Cs2ZnCl2Br2 in I4/mmm was studied in r2SCAN+D3(BJ), where its E_form equals -1.88 eV per atom.

Cu2AsTe in P-6m2 was studied in mBEEF, where its E_form equals 0.02 eV per atom.

TlGaPBi in Cc was studied in MACE-MPA-0 (machine-learned potential), where its E_form equals 0.03 eV per atom.

Sc4PAsBiSb in P2/m was studied in BEEF-vdW, where its E_form equals -1.06 eV per atom.

Within LDA, hexagonal Ti4SiC2Sb in P-6m2 is found to have an E_form of -0.82 eV per atom.

monoclinic GaIn2YN4 in Pm was studied in LDA (remark: doubtful: it includes the strain energy of another functional's geometry), where its E_form equals -0.71 eV per atom.

cubic PbSn7 in P-43m was studied in PBEsol, where its E_form equals 0.05 eV per atom.

Within r2SCAN, monoclinic NbSrSbO6 in Cm is found to have an E_form of -2.51 eV per atom.

tetragonal ordered Hf0.5Zr2.5Rh2Cu in I4mm was studied in PBEsol, where its E_form equals -0.56 eV per atom.

rhombohedral ZnNiLa2 in R3m was studied in HSE06 (remark: doubtful: it relaxed to a cell whose proportions differ from the given one's by over 8%), where its E_form equals -0.24 eV per atom.

Within PBEsol, monoclinic TlInPBi in Cc is found to have an E_form of 0.10 eV per atom.

rhombohedral Sc2GeTe in R3m was studied in PET-MAD-S 1.6 (machine-learned potential), where its E_form equals -1.12 eV per atom.